Computed values

According to HSE06 hybrid DFT, Ba4Ca2HfO8 (I4/mmm) has a formation energy of -2.82 eV/atom.

At the PET-MAD-S 1.6 (machine-learned potential) level, AgSn2 (I4/mcm) shows a formation energy of 0.11 eV/atom.